First-principles data

DFT (PBEsol) run on hydroxylated α-quartz SiO2(0001) with 9.7 geminal Si–OH per nm², band of the bend of OH bonded to Si (the lower in wavenumber of 2 such; 3 modes per cell), lateral cell size 1.4 nm² (remark: not checked against measurements) finished: IR intensity per cell with the field normal to the surface = 180 km/mol